* SrLaAuSTe2 (Cmcm), +1.6% biaxial strain in the (001) plane: r²SCAN (remark: without LO-TO splitting) ω_max(Γ) 242 cm-1